Simulation summary

| compound | space group | system | method | remark | result |
|---|---|---|---|---|---|
| SrSnH6 | R-3, #148 | - | HSE06+BSE | - | median energy of the optical transitions 5.389 eV |
| Ga5AlN5P | Cm | - | MACE-MPA-0 (machine-learned potential) | - | shear modulus (Hill average) 71.29 GPa; Young's modulus (Hill average) 177.9 GPa; Poisson's ratio (Hill average) 0.248; Vickers hardness (empirical estimate) 10.76 GPa |
| SrPdAuAs2 | - | (100)-oriented slab, about 9 Å thick (on the ordered crystal's own axes), with Cu for the outermost Au | HSE06 | - | work function 4.00 eV |
| Pd2O3 | Cmmm, #65 | neutral C_{i} defect, 30-atom cell | r2SCAN | - | largest shift of a host atom 1.210 Å |
| Cd5HgO6 | C2/m, #12 | (010) face, 15.0 Å film | LDA | doubtful: it includes the strain energy of another functional's geometry | surface energy 1.53 J/m² |
| Hf5NbIn2 | I4/mmm | (100) surface, 8.7 Å film | PET-OMAD-S (machine-learned potential) | - | surface energy 1.48 J/m² |
| TiTa2Si6 | C222 | - | PET-MAD-S 1.6 (machine-learned potential) | - | bulk modulus 155 GPa |
| Chevrel-phase SrMo6Se8 | - | Te_{Se} defect (3-fold site), 1 in 16 | r2SCAN | - | density of states within about 0.4 eV of the Fermi level 0.364 states/eV per atom |
| MnS6F2 | C2/m, #12 | - | HSE06+D3 | not the ground state | magnetic moment 0.56 μB per atom |
| Sb4Te3 | R-3m, #166 | Mg_{Sb} defect (6-fold site), 1 in 16 | PBEsol | - | substitution energy -1.40 eV |
| Co3N | P6322 | - | LDA+U | - | density of states within about 0.4 eV of the Fermi level 0.432 states/eV per atom; spin polarisation near the Fermi level 12.61 %; largest spin moment on one atom 1.532 μB |
| Rh2CoRu5Ni4 | Cm | - | HSE06 | - | density of states within about 0.4 eV of the Fermi level 0.498 states/eV per atom; spin polarisation near the Fermi level 5.65 %; largest spin moment on one atom 2.222 μB |
| Sn2Ge2S3Se5 | - | In_{Ge} defect (next to 2 S and 4 Se) in a sheet, 1 in 4 | PBEsol | doubtful | work function 6.07 eV |
| Hg2Ge2PAs3 | C2 | - | revTPSS | doubtful: it includes the strain energy of another functional's geometry | formation energy 0.07 eV per atom |
| CaRhPtGa2 | P4/nmm, #129 | - | MACE-MPA-0 (machine-learned potential) | - | volume 18.9 Å³ per atom |
| Fe2Al | P-3m1 | (0001) surface, 5.1 Å film | LDA | doubtful | work function 4.10 eV |
| Cu3VSe2Te2 | Cmm2, #35 | P_{Te} defect, 1 in 8 | HSE06 | doubtful: it includes the strain energy of another functional's geometry | substitution energy 1.12 eV |
| LaRhSn2 | Cmcm, #63 | (100) face, 11.3 Å film | r2SCAN+D3(BJ)-ATM | - | work function 3.75 eV |
| NbSn2 | I4/mmm | (100) surface, 7.3 Å film | r2SCAN | - | density of states within about 0.2 eV of the Fermi level 0.528 states/eV per atom |
| Pd3Ag4 | Immm, #71 | (100) face, 7.0 Å film | LDA | doubtful: it includes the strain energy of another functional's geometry | surface energy 1.69 J/m² |
| IrPt3 | Pm-3m, #221 | neutral V_{Ir} defect, 32-atom cell | r2SCAN | - | density of states within about 0.4 eV of the Fermi level 1.413 states/eV per atom |
| BeZnS2 | I-42d | Ga substituting for Zn, 1 in 8 | PBEsol+D3(BJ) | doubtful: it includes the strain energy of another functional's geometry | substitution energy 1.65 eV |
| TaMo2B2 | P4/mbm, #127 | (100) face, 9.1 Å film | r2SCAN | - | mean distance to the nearest neighbour 2.139 Å; distance between the film's outermost nuclei 7.739 Å; shortest distance between two atoms 1.782 Å |
| Fe2Ir4GaAl | P4/mmm, #123 | neutral Ir_{Al} defect, 32-atom cell | PBEsol | - | density of states within about 0.4 eV of the Fermi level 0.696 states/eV per atom; spin polarisation near the Fermi level -40.77 %; net spin moment of the cell 33.55 μB; largest spin moment on one atom 3.174 μB |